Calculated properties

Pb₄LaSb₃O₁₃ (space group R3m, No. 160) by r²SCAN → calculated lowest direct bandgap including spin-orbit interaction 1.99 eV
TiCo₃B₂ (space group P6/mmm, No. 191) by r²SCAN → CIELAB lightness 79, a* 1, b* coordinate in CIELAB colour space 3, CIELAB chroma 3
La₂Pd₄Si₃P (space group P4mm, No. 99) by r²SCAN → ħω_p (intraband, unscreened) 4.60 eV, minimum Drude plasma frequency over polarization directions 4.15 eV, lowest bulk plasmon energy 14.67 eV, solar energy absorption of an opaque layer 46 %, luminous transmittance of a 10 nm thick film 38 %, energy width ΔE of the hyperbolic window 0.00 eV
trivanadium heptaoxide (space group Pmmn, No. 59) by HSE06 → largest absolute integrated magnetization in any V atomic sphere 0.69 μ_B, largest absolute integrated magnetization in any O atomic sphere 0.11 μ_B